Simulation summary

crystal & system & method & remark & result \\
\hline
NO⁻ formation from Fe(CO)2(NO) by gas-phase DEA with loss of neutral Fe(CO)2 & - & ωB97M-V//ωB97X-D3(BJ) & not checked against measurements; the double hybrid and the other functionals disagree; spin-contaminated & reaction threshold energy from thermochemistry at 0 K 1.83 eV \\
amorphous Si3N4 with 4.3 NH2 and 4.3 NH per nm² & reaction N-H* + MoO2(acac)2 → N-MoO2(acac)* + Hacac (MoO2(acac)2 = bis(acetylacetonato)dioxomolybdenum) at a full inhibitor layer of acetylacetone (enol) (bound by Hacac + NH2* → C5H7O2* + NH3; 3.4 per nm²), 1.16 nm² cell, gas at 10 Pa & transition-state theory on optB88-vdW//r2SCAN+rVV10 & not checked against measurements; from a constrained structure, not a true saddle; its edge-sharing tetrahedra may be unusually reactive; one patch of a glass that a learned potential made; the slab has a lower form; with estimated vibrations & log10 of the reactive uptake coefficient at 250 °C -40.0 \\